First-principles data

InGaSeTe (R3m)
functional: PET-OMat-S+D3(BJ) (machine-learned potential)
incompressibility: 30 GPa

cubic AsB (Fm-3m)
functional: revTPSS
density of electronic states g(E) within roughly 0.2 eV on either side of the Fermi level: 0.380 states/eV per atom
average vF: 12.69 10⁵ m/s
E − EZB: 808.4 meV atom⁻¹